We ran LAK on r2SCAN geometries on an O atom (bonded to 1 In and 2 Ga; 2.88 Å from the defect) at an O vacancy (charge +2; the missing O was bonded to 1 In, 1 Ga and 1 Zn; nearest metals Ga at 2.0 Å, Zn at 2.3 Å, In at 2.8 Å, Ga at 3.1 Å and Zn at 3.1 Å) in amorphous In-Ga-Zn oxide (In:Ga:Zn = 1:4:1) (remark: such values missed their lab check; a learned potential made the glass; includes a lasting rearrangement of the glass) and found that its nuclear quadrupole coupling constant C_Q of ¹⁷O is 5.28 MHz. We ran HSE06 on r2SCAN geometries on an O atom (bonded to 1 In and 2 Ga; to 3 Ga without the defect; 1.69 Å from the defect) at an O vacancy with one H 4.3 Å away (charge +1; as H on metal; the missing O was bonded to 1 In and 2 Ga; the metals nearest to the vacant site are Ga at 1.9 Å, In at 2.0 Å, Ga at 2.3 Å, In at 2.9 Å and Ga at 3.5 Å) in amorphous In-Ga oxide (In:Ga = 1:2) (remark: such values missed their lab check; a learned potential made the glass) and found that its nuclear quadrupole coupling constant C_Q of ¹⁷O is 6.00 MHz. We ran r²SCAN on an O atom (bonded to 2 In and 1 Ga; to 3 In and 1 Ga without the defect; 3.42 Å from the defect) at interstitial H (charge -1; as a hydroxyl; nearest metals Zn at 2.4 Å, Ga at 2.6 Å, In at 2.7 Å, In at 2.8 Å and Ga at 3.0 Å) in non-crystalline In–Ga–Zn oxide with [In]:[Ga]:[Zn] = 2:3:1 (remark: such values missed their lab check; a learned potential made the glass; it may ionize in a larger cell; metals trap two of the electrons, and in HSE06 such forms are almost never as stable as charge +1) and found that its nuclear quadrupole coupling constant C_Q of ¹⁷O is 3.11 MHz and its asymmetry parameter of the nuclear quadrupole interaction is 0.30. When an O atom (bonded to 3 Ga; 3.41 Å from the defect) at interstitial H (charge -1; as a hydroxyl; nearest metals Ga at 2.6 Å, In at 2.7 Å, Ga at 2.8 Å, Ga at 3.1 Å and Ga at 3.2 Å) in In-Ga-O in the amorphous phase (In:Ga at. ratio 1:5) is calculated with LAK on r2SCAN geometries (remark: such values missed their lab check; a learned potential made the glass; metals trap two of the electrons, and in HSE06 such forms are almost never as stable as charge +1; includes a lasting rearrangement of the glass), the nuclear quadrupole coupling constant C_Q of ¹⁷O is 5.69 MHz. When an O atom (bonded to 2 Ga and 1 Zn; 3.69 Å from the defect) at interstitial H (charge +1; as a hydroxyl; nearest metals Ga at 2.4 Å, Ga at 2.4 Å, Zn at 2.5 Å, Zn at 2.6 Å and Zn at 2.9 Å) in amorphous Ga-Zn oxide (Ga:Zn = 1:1) is calculated with HSE06 on r2SCAN geometries (remark: such values missed their lab check; a learned potential made the glass), the nuclear quadrupole coupling constant C_Q of ¹⁷O is 6.35 MHz. We ran r²SCAN on an O atom (of a hydroxyl; neighbours Ga at 1.95 Å (which has 4 O), Zn at 1.98 Å (4 O); H at 1.002 Å; 1.0 Å from the defect) at interstitial H (charge +1; as a hydroxyl; nearest metals Ga at 2.3 Å, Zn at 2.3 Å, Zn at 2.7 Å, Ga at 2.8 Å and In at 3.0 Å) in amorphous InGaZnO4 of low density (5.53 g/cm³) (remark: such values missed their lab check; a learned potential made the glass) and found that its nuclear quadrupole coupling constant C_Q of ¹⁷O is 6.53 MHz and its asymmetry parameter of the nuclear quadrupole interaction is 0.20. We ran HSE06 on r2SCAN geometries on an O atom (bonded to 2 In and 2 Ga; 2.62 Å from the defect) at interstitial H (charge -1; as H on metal; nearest metals Zn at 1.6 Å, In at 1.9 Å, Ga at 2.8 Å, In at 2.9 Å and Ga at 3.0 Å) in amorphous In-Ga-Zn oxide (In:Ga:Zn = 4:1:1) (remark: such values missed their lab check; a learned potential made the glass; usually not the lowest form at this charge; includes a lasting rearrangement of the glass; the sign means little, as η is near 1) and found that its nuclear quadrupole coupling constant C_Q of ¹⁷O is -3.78 MHz. When an O atom (bonded to 3 In and 1 Zn; 3.71 Å from the defect) at an O vacancy holding one H (charge -1; as H on metal; the missing O was bonded to 2 In and 2 Zn; nearest metals Zn at 1.8 Å, In at 1.8 Å, Zn at 2.3 Å, In at 2.3 Å and Zn at 3.3 Å) in amorphous In-Zn oxide (In:Zn = 2:1) is calculated with HSE06 on r2SCAN geometries (remark: such values missed their lab check; a learned potential made the glass; the structure isn't a minimum in HSE06; it may ionize in a larger cell; metals trap two of the electrons, and in HSE06 such forms are almost never as stable as charge +1), the nuclear quadrupole coupling constant C_Q of ¹⁷O is 2.99 MHz. We ran HSE06 on r2SCAN geometries on an O atom (of a hydroxyl; neighbours Zn at 1.92 Å (which has 4 O), Zn at 2.01 Å (4 O), Zn at 2.09 Å (5 O); H at 1.038 Å; 1.04 Å from the defect) at interstitial H (charge -1; as a hydroxyl; nearest metals Zn at 2.2 Å, Zn at 2.4 Å, Zn at 2.4 Å, Zn at 2.5 Å and Zn at 2.6 Å) in Ga-Zn-O in the amorphous phase (Ga:Zn at. ratio 1:2) (remark: such values missed their lab check; a learned potential made the glass; metals trap two of the electrons, and in HSE06 such forms are almost never as stable as charge +1; includes a lasting rearrangement of the glass) and found that its nuclear quadrupole coupling constant C_Q of ¹⁷O is 3.49 MHz and its asymmetry parameter of the nuclear quadrupole interaction is 0.15. We ran r²SCAN on an O atom (bonded to 1 In and 3 Zn; 2.81 Å from the defect) at an O vacancy with one H 3.2 Å away (charge -1; as H on metal; the missing O was bonded to 4 Zn; the metals nearest to the vacant site are Zn at 1.5 Å, Zn at 1.6 Å, Zn at 2.0 Å, Zn at 2.7 Å and Zn at 3.2 Å) in In-Zn-O in the amorphous phase (In:Zn at. ratio 1:3) (remark: such values missed their lab check; a learned potential made the glass; it may ionize in a larger cell; metals trap two of the electrons, and in HSE06 such forms are almost never as stable as charge +1) and found that its nuclear quadrupole coupling constant C_Q of ¹⁷O is -2.10 MHz and its asymmetry parameter of the nuclear quadrupole interaction is 0.80. We ran r²SCAN on an O atom (bonded to 1 In and 2 Ga; 2.64 Å from the defect) at an O vacancy with one H 2.1 Å away (charge -1; as H on metal; the missing O was bonded to 3 Ga; the metals nearest to the vacant site are Ga at 1.7 Å, In at 1.7 Å, Ga at 2.7 Å, Ga at 3.3 Å and Ga at 3.4 Å) in In-Ga-O in the amorphous phase (In:Ga at. ratio 1:1) (remark: such values missed their lab check; a learned potential made the glass; metals trap two of the electrons, and in HSE06 such forms are almost never as stable as charge +1; includes a lasting rearrangement of the glass) and found that its nuclear quadrupole coupling constant C_Q of ¹⁷O is 4.76 MHz and its asymmetry parameter of the nuclear quadrupole interaction is 0.51. We ran HSE06 on r2SCAN geometries on an O atom (bonded to 2 In and 1 Ga at 1.80 to 2.18 Å) in non-crystalline In–Ga–Zn oxide with [In]:[Ga]:[Zn] = 3:2:1 (quenched, defect-free, sample ID 8) (remark: such values missed their lab check; a learned potential made the glass) and found that its nuclear quadrupole coupling constant C_Q of ¹⁷O is 5.51 MHz. We ran HSE06 on r2SCAN geometries on an O atom (bonded to 3 Ga and 1 Zn; 2.90 Å from the defect) at an O vacancy holding two H (charge +2; as one H on metal and a hydroxyl; the missing O was bonded to 3 Ga; nearest metals Ga at 1.8 Å, Ga at 2.0 Å, Ga at 2.2 Å, Ga at 3.1 Å and Zn at 3.6 Å) in Ga-Zn-O in the amorphous phase (Ga:Zn at. ratio 5:1) (remark: such values missed their lab check; a learned potential made the glass) and found that its nuclear quadrupole coupling constant C_Q of ¹⁷O is -2.27 MHz. When an O atom (bonded to 4 In and 1 Zn; to 3 In and 1 Zn without the defect; 3.10 Å from the defect) at an O vacancy holding two H (charge +2; as one H on metal and a hydroxyl; the missing O was bonded to 4 In; nearest metals In at 2.1 Å, In at 2.3 Å, In at 2.3 Å, In at 2.6 Å and Ga at 3.5 Å) in non-crystalline In–Ga–Zn oxide with [In]:[Ga]:[Zn] = 3:1:2 is calculated with r²SCAN (remark: such values missed their lab check; a learned potential made the glass), the nuclear quadrupole coupling constant C_Q of ¹⁷O is 1.98 MHz and the asymmetry parameter of the nuclear quadrupole interaction is 0.64. When an O atom (bonded to 3 In and 1 Zn at 1.94 to 2.52 Å) in In-Zn-O in the amorphous phase (In:Zn at. ratio 5:1) (quenched, defect-free, sample ID 6) is calculated with r²SCAN (remark: such values missed their lab check; a learned potential made the glass), the nuclear quadrupole coupling constant C_Q of ¹⁷O is 1.98 MHz and the asymmetry parameter of the nuclear quadrupole interaction is 0.53. We ran LAK on r2SCAN geometries on an O atom (bonded to 1 In and 3 Zn; 3.45 Å from the defect) at interstitial H (charge -1; as a hydroxyl; nearest metals Zn at 2.5 Å, Zn at 2.6 Å, Zn at 2.6 Å, In at 2.7 Å and In at 2.7 Å) in In-Zn-O in the amorphous phase (In:Zn at. ratio 1:2) (remark: such values missed their lab check; a learned potential made the glass; it may ionize in a larger cell; metals trap two of the electrons, and in HSE06 such forms are almost never as stable as charge +1; includes a lasting rearrangement of the glass) and found that its nuclear quadrupole coupling constant C_Q of ¹⁷O is 3.54 MHz. When an O atom (bonded to 4 In; 2.46 Å from the defect) at an O vacancy holding one H (charge +1; as H on metal; the missing O was bonded to 3 In and 1 Zn; nearest metals In at 2.2 Å, In at 2.3 Å, Zn at 2.7 Å, In at 2.7 Å and Zn at 3.6 Å) in non-crystalline In–Ga–Zn oxide with [In]:[Ga]:[Zn] = 10:1:1 is calculated with r²SCAN (remark: such values missed their lab check; a learned potential made the glass; the sign means little, as η is near 1), the nuclear quadrupole coupling constant C_Q of ¹⁷O is -2.88 MHz and the asymmetry parameter of the nuclear quadrupole interaction is 0.97. When an O atom (bonded to 3 In; 3.87 Å from the defect) at an O vacancy (charge +2; the missing O was bonded to 2 In and 1 Ga; nearest metals Ga at 2.6 Å, In at 2.6 Å, In at 2.8 Å, In at 3.2 Å and In at 3.4 Å) in In-Ga-O in the amorphous phase (In:Ga at. ratio 2:1) is calculated with HSE06 on r2SCAN geometries (remark: such values missed their lab check; a learned potential made the glass; includes a lasting rearrangement of the glass), the nuclear quadrupole coupling constant C_Q of ¹⁷O is 6.40 MHz. When an O atom (bonded to 2 In, 1 Ga and 1 Zn; 3.27 Å from the defect) at interstitial H (charge -1; as H on metal; nearest metals Zn at 1.7 Å, Ga at 1.9 Å, Zn at 2.4 Å, Ga at 2.5 Å and In at 3.4 Å) in non-crystalline In–Ga–Zn oxide with [In]:[Ga]:[Zn] = 1:2:1 is calculated with HSE06 on r2SCAN geometries (remark: such values missed their lab check; a learned potential made the glass; usually not the lowest form at this charge; the sign means little, as η is near 1), the nuclear quadrupole coupling constant C_Q of ¹⁷O is 2.98 MHz. We ran r²SCAN on an O atom (bonded to 1 In, 1 Ga and 2 Zn; 3.23 Å from the defect) at an O vacancy (charge 0; the missing O was bonded to 3 In and 1 Zn; nearest metals In at 1.9 Å, Zn at 2.3 Å, In at 2.4 Å, In at 2.5 Å and Zn at 2.8 Å) in non-crystalline In–Ga–Zn oxide with [In]:[Ga]:[Zn] = 2:1:3 (remark: such values missed their lab check; a learned potential made the glass; it may ionize in a larger cell; the sign means little, as η is near 1) and found that its nuclear quadrupole coupling constant C_Q of ¹⁷O is 2.79 MHz and its asymmetry parameter of the nuclear quadrupole interaction is 0.90.